DD-PBE0 on HSE06 geometries predicts that the (K_i + Mg_Si) complex in α-quartz SiO2 [P3_221, trigonal] (charge 0, spin 1/2, about C1 symmetry, nucleus: O with 1 Si at 1.61 Å, 1 Mg at 2.03 Å and 1 K at 2.43 Å, 2.37 Å from the atom with the most spin) (remark: HSE06, which gave the structure, may spread the hole too far) has an isotropic ¹⁷O hyperfine coupling a of -86.7 MHz, an axial ¹⁷O hyperfine coupling b (A∥ = a + 2b) of -47.1 MHz, a quadrupole coupling eQVzz/h of ¹⁷O of -5.47 MHz and a net spin on the atom (in its Voronoi cell) of 0.284 electrons.
ωB97X-D3(BJ) gives GeH3Cl + BH3 → GeH4 + BH2Cl (gas-phase ligand exchange) a Ge-Cl distance (reacting bond in the first reactant) of 2.15 Å, a Ge-Cl Mayer bond order (reacting bond in the first reactant) of 1.01, a Hirshfeld charge on the Ge in the first reactant of 0.33 e, a B-H distance (reacting bond in the second reactant) of 1.20 Å, a B-H Mayer bond order (reacting bond in the second reactant) of 0.98 and a Hirshfeld charge on the B in the second reactant of 0.18 e.
rev-vdW-DF2 gives Si2H6 on Si/Ti-terminated Ti5Si3(0001) (remark: the program warned about an electronic state) a zero-point energy change on adsorption of -0.02 eV, a work function change on adsorption (one adsorbate per 1.44 nm²) of 0.15 eV and a highest harmonic wavenumber of the adsorbate of 2155 cm-1.
HSE06-D3(BJ)//r2SCAN+rVV10 predicts that the ligand transfer F* + B(CH3)3 → CH3* + BF(CH3)2, which hands CH3 to a top Zr atom (originally bonded to 6 F) on β-ZrF4(-111) (1.80 nm² cell) (remark: not checked against measurements) has an adsorption energy before reaction (negative if bound) of -0.36 eV, a reaction energy (from the separated reactants to the separated products) of 0.83 eV, a reaction energy (from the separated reactants to the adsorbed products, before desorption) of 0.45 eV and a desorption energy of the gaseous product of 0.38 eV.
harmonic transition-state theory on r2SCAN+rVV10//rev-vdW-DF2 predicts that the reaction Ru(MeCp)2* → Ru(MeCp)* + (MeCp)* on Ru(0001) precovered with 10.1 H per nm² (surface cell area 1.59 nm²) (remark: the same calculation in rev-vdW-DF2 missed its lab check on clean surfaces' barriers; the search may have missed a lower arrangement of the layer; DFT didn't follow the whole path; may be too fast, as any rise to the separated fragments isn't counted) has a log10 of the forward rate constant in s⁻¹ (200 °C) of -2.4, a log10 of the forward rate constant in s⁻¹ (300 °C) of 0.2, a log10 of the forward rate constant in s⁻¹ (400 °C) of 2.1 and a log10 of the reaction probability per collision from the gas (300 °C, if the layer doesn't block it) of -4.5.
G0W0@ωB97X-D3(BJ)//ωB97X-D3(BJ) predicts that gaseous GeF2Cl2 (name: dichlorodifluorogermane) (remark: not checked against measurements) has a binding energy of occupied level 10 (counted from the highest, with levels of like energy grouped) of 26.1 eV, a binding energy of occupied level 11 (counted from the highest, with levels of like energy grouped) of 27.0 eV and a binding energy of occupied level 12 (counted from the highest, with levels of like energy grouped) of 37.3 eV.
harmonic transition-state theory on rev-vdW-DF2 gives the step HCOOH* + Cl* → HCOO* + HCl* on Ir(111) with a preadsorbed Cl coverage of 7.8 nm⁻² (surface cell area 1.03 nm²) (remark: this method missed its lab check on clean surfaces' barriers; the search may have missed a lower arrangement of the layer) a log10 of the forward rate constant in s⁻¹ (200 °C, per site at unit coverages) of 3.9, a log10 of the forward rate constant in s⁻¹ (300 °C, per site at unit coverages) of 4.9, a log10 of the forward rate constant in s⁻¹ (400 °C, per site at unit coverages) of 5.6 and a log10 of the backward rate constant in s⁻¹ (300 °C, per site at unit coverages) of 6.7.
LAK ΔSCF on r2SCAN geometries predicts that a Zn atom (neighbours O at 1.92, 1.95 and 1.97 Å; H at 1.81 Å; nearest metal Zn at 3.06 Å; 1.81 Å from the defect) at interstitial H (charge -1; as H on metal; nearest metals Zn at 1.8 Å, In at 1.9 Å, Zn at 2.3 Å, Zn at 2.9 Å and In at 3.5 Å) in amorphous InZnO_x (In/Zn = 2/1) (remark: not checked against measurements; a learned potential made the glass; usually not the lowest form at this charge; without the cell's charged background, about 0.2 eV higher per unit of positive charge) has a core-level Zn 2p binding-energy shift (relative to its element's mean in the defect-free film) of 0.31 eV.
HSE06 gives Rh_Ga in zinc-blende GaAs (total magnetic moment 2 μB for q = 0 and 3 μB for q = -1) (remark: the spin is unsure; such values missed their lab check) a relaxation energy (charge 0, from the geometry of charge -1) of 0.14 eV, a Huang Rhys factor (charge 0, from the geometry of charge -1) of 10, an effective phonon energy (charge 0, along the 0/-1 configuration coordinate) of 13 meV, a relaxation energy (charge -1, from the geometry of charge 0) of 0.15 eV, a Huang Rhys factor (charge -1, from the geometry of charge 0) of 11 and an effective phonon energy (charge -1, along the 0/-1 configuration coordinate) of 14 meV.
rev-vdW-DF2 gives SiCl4 adsorbed on the Ni/Si-terminated (111) surface of NiSi at an acetylacetonate precoverage of 1.9 nm⁻² (1.54 nm² cell, acac: acetylacetonate) (remark: this method missed its lab check on clean surfaces; the clean surface's cell may differ in width) a change in adsorption energy from the clean surface (positive if weaker) of -0.11 eV.
LAK on r2SCAN geometries predicts that a Ga atom (bonded to 6 O; 3.44 Å from the defect) at an O vacancy holding two H (charge 0; as two H on metals; the missing O was bonded to 2 Ga and 1 Zn; nearest metals Zn at 1.7 Å, Ga at 1.9 Å, Ga at 2.1 Å, Ga at 3.1 Å and Zn at 3.3 Å) in amorphous InGaZnO_x (In/Ga/Zn molar ratio 1/2/1) (remark: such values missed their lab check; a learned potential made the glass) has a quadrupole coupling C_Q of ⁷¹Ga of -10.3 MHz.
PBEsol on rescaled r2SCAN geometries gives an isolated [0001] wire in vacuum, 1 nm in diameter, of Re [P6_3/mmc, hexagonal] (24 atoms/cell) (remark: this method missed its lab check on elements' work functions) a work function of 4.54 eV.
HISS gives O vacancy in the vicinity of the a-InGaZn4O7/a-Al2O3 interface (within non-crystalline Al2O3, 0.4 Å from interface no. 2) (remark: one site in one model; one charge is only metastable; the defect moves or rebonds away from this site; a lower state of another sort isn't counted; an unsure charge correction; a lower structure may be missing; the same calculation in HSE06 missed its lab check) a transition level above valence band of amorphous InGaZn4O7 (+2/+1) of 5.32 eV and a transition level above valence band of amorphous InGaZn4O7 (+2/0) of 4.16 eV.
r2SCAN on HSE06 geometries predicts that the (Fe_Ga + C_O) complex in beta-Ga2O3 [C2/m, monoclinic] (charge +1, spin 2, on the Ga site with 6 O at a mean 2.00 Å and the O site with 3 Ga at a mean 1.87 Å, about Cs symmetry, nucleus: O with 3 Ga at 1.87 to 2.09 Å and 1 Fe at 2.01 Å, 2.01 Å from the atom with the most spin) (remark: may be spin-contaminated) has a quadrupole coupling eQVzz/h of ¹⁷O of -2.35 MHz and a net spin on the atom (in its Voronoi cell) of 0.095 electrons.
PBEsol ΔSCF on r2SCAN+rVV10 geometries predicts that a surface Cl atom (bonded to Zn of the adsorbate; 0.8 Å below the adsorbate-free surface's top heavy atom) beside reacted ZnEt2 (split into C2H5ClZn (with Cl from the slab, on Cl) and C2H5 (on Ge)) on Si0.5Ge0.5(100)-(2×1):Cl with one Cl per dimer atom (θ = 0.82 nm⁻²) (remark: its lab check passed, but had no case like this; one random arrangement of the alloy; other products may be lower) has a core-level Cl 2p3/2 binding energy (from the vacuum level of the adsorbate-free surface, calibrated to one measured line) of 203.97 eV.
r²SCAN gives an O atom (bonded to 2 In and 2 Zn; 2.78 Å from the defect) at an O vacancy with one H 4.0 Å away (charge -1; as H on metal; the missing O was bonded to 2 In and 2 Zn; the metals nearest to the vacant site are In at 1.3 Å, In at 1.7 Å, In at 2.8 Å, Zn at 3.8 Å and Ga at 3.8 Å) in amorphous InGaZnO_x (In/Ga/Zn molar ratio 3/1/2) (remark: such values missed their lab check; a learned potential made the glass; metals trap two of the electrons, and in HSE06 such forms are almost never as stable as charge +1) a quadrupole coupling C_Q of ¹⁷O of 0.78 MHz and a field-gradient asymmetry η of 0.79.
r2SCAN+rVV10 on rescaled rev-vdW-DF2 geometries gives diffusion of subsurface B toward the Sc-terminated ScSi(010) surface (axes c < a < b, 1.7 B atoms/nm², from its most stable site 2.15 to 4.3 Å deep to that up to 2.15 Å deep) (remark: not checked against measurements; run without spin, though it may be magnetic; the saddle leads to a state with a displaced host atom; not the effective barrier, as the route passes a lower minimum that would trap the atom) an energy of the saddle point relative to the starting site (without zero-point energy) of 1.13 eV.
rev-vdW-DF2 gives N(CH3)2 adsorbed on Al/Cu-terminated θ-CuAl2(101) a shortest bond from adsorbate N to surface Al of 1.90 Å, a shortest bond from adsorbate N to surface Cu of 2.10 Å, a longest C-H bond length within the adsorbate of 1.11 Å and a C-N bond length within the adsorbate of 1.47 Å.
HSE06-D3(BJ)//r2SCAN+rVV10 predicts that the reaction Ga(CH3)3(g) + H* → Ga(CH3)2* + CH4(g) (exchange with a surface group; the molecule's C atom bonds to the surface group's H atom, and the rest of the molecule stays on the surface) at a surface N atom on hydrogen-terminated InN(000-1) surface (H-covered to 0.75 monolayer, 1.30 nm² periodic surface cell) (remark: not checked against measurements) has an adsorption energy before reaction (negative if bound) of -2.02 eV, a reaction energy (from the separated reactants to the separated products) of -0.84 eV, a reaction energy (from the separated reactants to the adsorbed products, before desorption) of -1.09 eV and a desorption energy of the gaseous product of 0.24 eV.
r2SCAN+rVV10 gives an individual nitrogen adatom on the surface of monolayer 1T-PtS2 (remark: not checked against measurements; the adatom is metastable, as it's lower once it enters or rearranges the surface) an adsorption energy from the free atom (negative if bound) of -2.171 eV.
r2SCAN on HSE06 geometries predicts that S on O's site next to Zr on Hf's site in monoclinic HfO2 [P21/c] (charge +1, spin 1/2, on the O site with 3 Hf at a mean 2.08 Å, about C1 symmetry, nucleus: Hf with 6 O at 2.06 to 2.18 Å and 1 S at 2.44 Å, 2.44 Å from the atom with the most spin) (remark: this charge is never the stable one; the isotropic part lacks core polarization) has an isotropic ¹⁷⁷Hf hyperfine coupling a of -16.5 MHz and an axial ¹⁷⁷Hf hyperfine coupling b (A∥ = a + 2b) of -0.86 MHz.
HSE06 on r2SCAN geometries predicts that a Ga atom (bonded to 4 O; 3.26 Å from the defect) at an O vacancy holding one H (charge +1; as H on metal; the missing O was bonded to 1 Ga and 2 Zn; nearest metals Ga at 1.8 Å, Zn at 1.9 Å, Zn at 2.1 Å, Zn at 2.9 Å and Ga at 3.3 Å) in amorphous In-Ga-Zn oxide (In:Ga:Zn = 2:1:3) (remark: such values missed their lab check; a learned potential made the glass) has a quadrupole coupling C_Q of ⁷¹Ga of 9.7 MHz.
ωB97M-V//ωB97X-D3(BJ) predicts that the precursor complex in the gas-phase ligand metathesis of VCl4 with AlH(CH3)2 giving VHCl3 and Al(CH3)2Cl (spin doublet) (remark: not checked against measurements) has an enthalpy at 298 K relative to the separated reactants of -22.1 kJ/mol.
r2SCAN+rVV10 gives polar orthorhombic (Pca21) Hf0.5Zr0.5O2 with Ce on 6.25% of the cation sites (film orientation (001), biaxial strain +3%, one Hf15Zr15Ce2O64 SQS, switching path: uniform, via tetragonal) (remark: not checked against measurements; the tetragonal structure is no minimum here, so the path may pass by others) an energy of the reversed state relative to the start, with the dopants left in place of 3.1 meV per formula unit and a spontaneous polarization (half the charge switched along c) of 38.7 μC/cm².